Computed values

1. a single Co adatom on Cu(100) under 1.5% of biaxial compression: transition-state theory on PBEsol with r2SCAN+rVV10's prefactor (remark: not checked against measurements; the prefactor is assumed, and may be tenfold off) rate constant k$_{ex}$(25 °C) per path for exchange with a surface atom 3.8e-05 s⁻¹, rate constant k$_{ex}$(100 °C) per path for exchange with a surface atom 0.099 s⁻¹, rate constant k$_{ex}$(250 °C) per path for exchange with a surface atom 770 s⁻¹, rate constant k$_{ex}$(400 °C) per path for exchange with a surface atom 110000 s⁻¹
2. isolated Mo adatom on a monolayer of Pd grown pseudomorphically on Mo(110): transition-state theory on PBEsol with r2SCAN+rVV10's prefactor (remark: not checked against measurements; functionals disagree on its spin; the added element's arrangement is assumed; the prefactor is assumed, and may be tenfold off) rate constant k$_{ex}$(25 °C) per path for exchange with a surface atom 7.7e+06 s⁻¹, rate constant k$_{ex}$(100 °C) per path for exchange with a surface atom 9.9e+07 s⁻¹, rate constant k$_{ex}$(250 °C) per path for exchange with a surface atom 1.8e+09 s⁻¹, rate constant k$_{ex}$(400 °C) per path for exchange with a surface atom 9.1e+09 s⁻¹